DFT results

At the LAK on r2SCAN geometries level, a Zn atom (bonded to 4 O; 3.50 Å from the defect) at interstitial H (charge -1; as H on metal; nearest metals Zn at 1.6 Å, Zn at 1.7 Å, Zn at 2.0 Å, Zn at 2.7 Å and Zn at 3.4 Å) in amorphous ternary oxide containing gallium and zinc in a mole ratio of 1 to 2 (remark: such values missed their lab check; a learned potential made the glass; usually not the lowest form at this charge; the sign means little, as η is near 1) shows a ⁶⁷Zn quadrupole coupling constant (C_Q) of -31.6 MHz.
At the LAK on r2SCAN geometries level, a Zn atom (bonded to 4 O; 2.69 Å from the defect) at an O vacancy holding one H (charge +1; as H on metal; the missing O was bonded to 2 In, 1 Ga and 1 Zn; nearest metals Ga at 1.8 Å, Zn at 2.3 Å, In at 2.6 Å, In at 2.9 Å and In at 3.1 Å) in In-Ga-Zn oxide (amorphous, 3:1:1 metal atomic ratio) (remark: such values missed their lab check; a learned potential made the glass; the sign means little, as η is near 1) shows a ⁶⁷Zn quadrupole coupling constant (C_Q) of 18.8 MHz.
According to LAK on r2SCAN geometries, a Zn atom (bonded to 4 O; to 5 O without the defect; 2.72 Å from the defect) at interstitial H (charge -1; as a hydroxyl; nearest metals In at 2.5 Å, In at 2.6 Å, Zn at 2.6 Å, Zn at 2.7 Å and Zn at 2.7 Å) in In-Ga-Zn oxide (amorphous, 3:1:2 metal atomic ratio) (remark: such values missed their lab check; a learned potential made the glass; metals trap two of the electrons, and in HSE06 such forms are almost never as stable as charge +1; includes a lasting rearrangement of the glass) has a ⁶⁷Zn quadrupole coupling constant (C_Q) of 17.9 MHz.
At the r2SCAN level, a Zn atom (bonded to 4 O; 3.76 Å from the defect) at an O vacancy holding one H (charge +1; as H on metal; the missing O was bonded to 3 In; nearest metals In at 2.1 Å, In at 2.2 Å, In at 2.2 Å, In at 3.0 Å and In at 3.5 Å) in In-Ga-Zn oxide (amorphous, 4:1:1 metal atomic ratio) (remark: such values missed their lab check; a learned potential made the glass) shows a ⁶⁷Zn quadrupole coupling constant (C_Q) of 22.5 MHz and an EFG asymmetry parameter η of 0.79.
According to HSE06 on r2SCAN geometries, a Zn atom (bonded to 4 O at 1.89 to 2.05 Å) in amorphous In-Zn oxide (In:Zn = 1:2) (defect-free, quenched sample 5) (remark: such values missed their lab check; a learned potential made the glass) has a ⁶⁷Zn quadrupole coupling constant (C_Q) of -23.0 MHz.
According to LAK on r2SCAN geometries, a Zn atom (bonded to 4 O; 3.73 Å from the defect) at an O vacancy holding two H (charge 0; as two H on metals; the missing O was bonded to 4 Zn; nearest metals Zn at 1.6 Å, Zn at 2.1 Å, Zn at 2.1 Å, Zn at 2.7 Å and Zn at 3.5 Å) in amorphous Ga-Zn oxide (Ga:Zn = 1:5) (remark: such values missed their lab check; a learned potential made the glass; includes a lasting rearrangement of the glass; the sign means little, as η is near 1) has a ⁶⁷Zn quadrupole coupling constant (C_Q) of -24.1 MHz.
According to r2SCAN, a Zn atom (bonded to 4 O at 1.87 to 2.28 Å) in amorphous Ga-Zn oxide (Ga:Zn = 1:1) (defect-free, quenched sample 4) (remark: such values missed their lab check; a learned potential made the glass) has a ⁶⁷Zn quadrupole coupling constant (C_Q) of 37.2 MHz and an EFG asymmetry parameter η of 0.71.
According to HSE06 on r2SCAN geometries, a Zn atom (bonded to 4 O; 2.59 Å from the defect) at interstitial H (charge -1; as a hydroxyl; nearest metals Zn at 2.4 Å, Zn at 2.4 Å, Zn at 2.6 Å, Zn at 2.8 Å and In at 2.9 Å) in amorphous ternary oxide containing indium and zinc in a mole ratio of 1 to 5 (remark: such values missed their lab check; a learned potential made the glass; it may ionize in a larger cell; metals trap two of the electrons, and in HSE06 such forms are almost never as stable as charge +1) has a ⁶⁷Zn quadrupole coupling constant (C_Q) of 25.2 MHz.